Calculated properties

Task: estimate the HSE06 hybrid DFT result for an I dopant on a S site in zinc-blende ZnS (using elemental reference phases for the atomic chemical potentials) (remark: not checked against measurements).
Answer: formation energy ΔE$_f$ with the Fermi level at the center of the bandgap 1.46 eV, favoured charge state with the Fermi energy at the middle of the band gap 1 e and E$_f$(q = +1, E$_F$ = E$_{VBM}$) -0.22 eV

Task: estimate the RPBE//rev-vdW-DF2 result for the reaction Al(C2H5)(CH3O)* → Al(C2H5)* + CH3O* on Al-terminated D023-ZrAl3(110).
Answer: activation energy (E$_a$) relative to the adsorbed reactant state 0.66 eV

Task: estimate the HSE06 on r2SCAN geometries result for an O atom (bonded to 3 Ga; 1.77 Å from the defect) at interstitial H (charge -1; as a hydroxyl; nearest metals Ga at 2.3 Å, Ga at 2.5 Å, In at 2.6 Å, Ga at 2.6 Å and In at 2.9 Å) in In-Ga-O in the amorphous phase (In:Ga at. ratio 1:1) (remark: such values missed their lab check; a learned potential made the glass; metals trap two of the electrons, and in HSE06 such forms are almost never as stable as charge +1; includes a lasting rearrangement of the glass).
Answer: C_Q(¹⁷O) 4.13 MHz

Q: What does transition-state theory with Eckart tunneling on r2SCAN-D4//ωB97X-D3(BJ) give for the gas-phase protolysis Pt(MeCp)(CH3)Cl2 + HCl → Pt(MeCp)Cl3 + CH4 (remark: the same calculation in ωB97M-V missed its lab check on rates)?
A: The log₁₀[k$_∞$(100 °C)/(cm³ molec⁻¹ s⁻¹)] is -34.4, the log₁₀[k$_∞$(200 °C)/(cm³ molec⁻¹ s⁻¹)] is -30.0, the log₁₀[k$_∞$(300 °C)/(cm³ molec⁻¹ s⁻¹)] is -27.1 and the log₁₀[k$_∞$(400 °C)/(cm³ molec⁻¹ s⁻¹)] is -25.0.

Task: estimate the rev-vdW-DF2 result for adsorbed phosphorus atoms on the Al/Cu-terminated η2-CuAl(001) surface, indexed with b < c < a (supercell area of 1.23 nm²) (remark: the surface itself rearranges).
Answer: Φ at 6.5 adsorbates per nm² 5.10 eV and average net Bader charge on each adsorbate at 6.5 nm^-2 -1.29 e

Task: estimate the r2SCAN+rVV10 result for hydroxylated MgO(111), with 13.1 bridging OH per nm², after replacing 9.8 OH per nm² by F (0.92 nm² cell).
Answer: N$_{broken}$ (back bonds, per cell) 0

Task: estimate the harmonic transition-state theory on r2SCAN+rVV10//rev-vdW-DF2 result for the reaction Mo(C$_6$H$_6$)(CO)$_3$* + O* → Mo(C$_6$H$_6$)(CO)$_2$* + CO$_2$* on Mo(110) precovered with 9.1 O per nm² (supercell area of 1.75 nm²) (remark: the same calculation in rev-vdW-DF2 missed its lab check on clean surfaces' barriers; the barrier may be far too high, as the path may not begin at the reactant's lowest pose; may be too fast, as any rise to the separated fragments isn't counted).
Answer: base-10 logarithm of the per-site forward rate constant in s⁻¹ at 200 °C and unit coverages -37.9, base-10 logarithm of the per-site forward rate constant in s⁻¹ at 300 °C and unit coverages -29.0 and base-10 logarithm of the per-site forward rate constant in s⁻¹ at 400 °C and unit coverages -22.7

Q: What does r2SCAN on r2SCAN+rVV10 geometries give for a C atom (bonded to H, 2 C and Ru; one of 5 alike) of intact adsorbed (benzene)(1,3-cyclohexadiene)ruthenium on O-precovered Ru(0001) (0.25 ML, hcp sites, 2×2) (surface concentration Γ = 0.99 nm⁻²) (remark: partly dissociated, with a bond stretched by over 18%; at best metastable, as a reacted form is lower)?
A: The Bader charge on C in the ground state is -0.04 e, the C Bader charge (core-hole state, incl. hole charge) is -1.23 e, the ΔN$_{Bader}$ of the adsorbate (core-hole state minus ground state, overestimates charge transfer) is 0.73 and the difference between the highest and lowest initial-state C 1s shifts of like atoms is 0.49 eV.

Task: estimate the ωB97X-D3(BJ) result for gaseous Ga(SiHClF)F2.
Answer: permanent electric dipole moment (μ) 2.68 D

Q: What does rev-vdW-DF2 give for gaseous MoC4F6O4, the monomer of Mo2(O2CCF3)4 (from the P-1 crystal, 1 f.u. per primitive cell)?
A: The lowest harmonic vibrational frequency is 11 cm-1.

Q: What does HSE06 on r2SCAN geometries give for BeO (space group P63mc) (wurtzite structure, in tension along [10-10], other stresses relaxed) (remark: the same calculation in r2SCAN missed its lab check)?
A: The ideal tensile strength estimated at the r2SCAN peak strain is 39.2 GPa.

Task: estimate the HSEsol result for Al on Si's site next to O on N's site in Si2N2O (space group Cmc21) (in its lowest form at each charge) (remark: not checked against measurements).
Answer: charge-state +1 relaxation volume, Fermi level pinned to the valence band edge 0.9 Å3 and Ω$_{rel}$ for q = +1 with E$_F$ at the conduction-band minimum 10.3 Å3